Calculated properties

[r²SCAN] diamond cubic Si, Ga_Si-Ga_Si complex, M_tot = 1 μ_B at q = -1, M_tot = 0 μ_B at q = -2 (remark: the pair isn't bound at some charges; such values missed their lab check): Franck–Condon relaxation energy in charge state -1 after a vertical transition from charge state -2 = 0.16 eV, Huang–Rhys factor in charge state -1, starting from the geometry of charge state -2 = 6.7, energy of the effective phonon mode at charge -1, 1D configuration coordinate for the -1/-2 transition = 23 meV, Franck–Condon relaxation energy in charge state -2 after a vertical transition from charge state -1 = 0.19 eV, Huang–Rhys factor in charge state -2, starting from the geometry of charge state -1 = 6.6, energy of the effective phonon mode at charge -2, 1D configuration coordinate for the -1/-2 transition = 28 meV